compound, space group, case, theory, remark, result
wurtzite GaN, P63mc, Fe on Ga's site next to interstitial N, DFT-HSE06, shallow levels aren't counted, highest stable charge 2 e; lowest stable charge -1 e
monoclinic hafnia, -, H interstitial adjacent to a La-for-Hf substitution, DFT-HSE06, the host may rearrange around La_Hf–H_i(+2); shallow levels aren't counted, highest stable charge 2 e
wurtzite aluminum nitride, -, Mg-for-Al substitution adjacent to a Be-for-Al substitution, DFT-HSE06, shallow levels aren't counted, highest stable charge 1 e; lowest stable charge -2 e
InGaZnO4 (IGZO), P2/m, "Zn vacancy adjacent to a Ga-on-Zn antisite, ordered alloy", DFT-HSE06, the host may rearrange around Ga_Zn–v_Zn(+2); a lower state of Ga_Zn–v_Zn(+2) may be missing; shallow levels aren't counted, highest stable charge 2 e
sphalerite (zinc sulphide), -, S vacancy adjacent to a Na-for-Zn substitution, DFT-HSE06, shallow levels aren't counted, highest stable charge 1 e; lowest stable charge -1 e
4H-silicon carbide, -, O interstitial adjacent to a P-for-C substitution, DFT-HSE06, P_C–O_i(+1) is lower with its parts further apart; shallow levels aren't counted, highest stable charge 1 e
diamond cubic silicon, -, substitutional Al adjacent to substitutional Al, DFT-HSE06, shallow levels aren't counted, highest stable charge 0 e; lowest stable charge -2 e
monoclinic zirconium dioxide, P2_1/c, Y-for-Zr substitution adjacent to a Sr-for-Zr substitution, DFT-HSE06, the host may rearrange around Sr_Zr–Y_Zr(0); shallow levels aren't counted, highest stable charge 0 e
c-boron arsenide, -, Si-for-B substitution adjacent to a Si-for-B substitution, DFT-HSE06, shallow levels aren't counted, highest stable charge 2 e; lowest stable charge 0 e
bixbyite indium(III) oxide, Ia-3, Zn-for-In substitution adjacent to a Sn-for-In substitution, DFT-HSE06, shallow levels aren't counted, highest stable charge 1 e; lowest stable charge 0 e
cassiterite (stannic oxide), -, O vacancy adjacent to a Ga-for-Sn substitution, DFT-HSE06, shallow levels aren't counted, highest stable charge 2 e; lowest stable charge 1 e
monoclinic gallium(III) oxide, -, Mg-for-Ga substitution adjacent to a Ge-for-Ga substitution, DFT-HSE06, shallow levels aren't counted, highest stable charge 1 e; lowest stable charge 0 e
α-quartz germania, P3_121, O vacancy adjacent to a P-for-Ge substitution, DFT-HSE06, P_Ge–v_O(+3) has rearranged away from the named sites; P_Ge–v_O(+3) may not be converged; shallow levels aren't counted, highest stable charge 3 e
hexagonal lanthana, P-3m1, La vacancy adjacent to an Y-for-La substitution, DFT-HSE06, the host may rearrange around Y_La–v_La(0); shallow levels aren't counted, highest stable charge 0 e
θ-aluminum oxide, -, H interstitial adjacent to a N-for-O substitution, DFT-HSE06, shallow levels aren't counted, highest stable charge 2 e; lowest stable charge -2 e
HfZrO4 (HZO), Pc, "Ta-for-Hf substitution, ordered alloy", DFT-HSE06, shallow levels aren't counted, highest stable charge 1 e
alpha-quartz silicon dioxide, P3_221, Si vacancy adjacent to the O vacancy, DFT-HSE06, a lower state of v_O–v_Si(+2) may be missing; v_O–v_Si(+2) may not be converged; shallow levels aren't counted, highest stable charge 2 e
zinc blende aluminum arsenide, -, H interstitial adjacent to a C-for-As substitution, DFT-HSE06, shallow levels aren't counted, highest stable charge 0 e; lowest stable charge -2 e
ZB gallium(III) arsenide, -, In-for-Ga substitution adjacent to a Ga-on-As antisite, DFT-HSE06, shallow levels aren't counted, highest stable charge 1 e; lowest stable charge -2 e
Si2N2O, Cmc21, O on N's site, DFT-HSE06, shallow levels aren't counted, highest stable charge 1 e
cubic diamond (carbon), -, interstitial C adjacent to substitutional Be, DFT-HSE06, Be_C–C_i(+2) has rearranged away from the named sites; shallow levels aren't counted, highest stable charge 2 e